According to HSE06, K4CeAc3S8 (potassium cerium actinium sulfide) (space group R-3m) has a calculated VBM–CBM gap of 3.30 eV.
At the HSE06 level, Ti2Al4C5 (titanium aluminum carbide) (space group R-3m) shows a calculated VBM–CBM gap of 0.00 eV.
At the r2SCAN level, intermetallic SrLaMg (space group I4mm) shows a calculated VBM–CBM gap of 0.00 eV.
At the HSE06 level, Sr2PtAmO6 (space group P21/c) shows a calculated VBM–CBM gap of 2.00 eV.
At the HSE06 level, CsEu2Cl5 (cesium europium chloride) (space group I4/mcm) shows a calculated VBM–CBM gap of 3.27 eV.
According to HSE06, Rb2Ag2PuTe4 (space group C2/m) (remark: HSE06 closes the semilocal gap, though in our runs on magnetic salts it nearly always widened so narrow a gap, so its electrons may have settled in another state) has a calculated VBM–CBM gap of 0.00 eV.
At the HSE06 level, Ce2AmO6 (cerium americium oxide) (space group P-3m1) shows a calculated VBM–CBM gap of 1.60 eV.
According to HSE06, KSrB5O9 (space group P21/c) has a calculated VBM–CBM gap of 6.94 eV.
According to HSE06, Sc3AsTe3 (space group P2_1/m) has a calculated VBM–CBM gap of 0.00 eV.
According to r2SCAN, intermetallic Y2RuAuAl4 (space group Amm2) has a calculated VBM–CBM gap of 0.00 eV.
At the HSE06 level, Ag2HgSiSeS3 (space group Cm) shows a calculated VBM–CBM gap of 1.34 eV.
At the HSE06 level, Nb2WSe2S4 (space group Cm) shows a calculated VBM–CBM gap of 0.00 eV.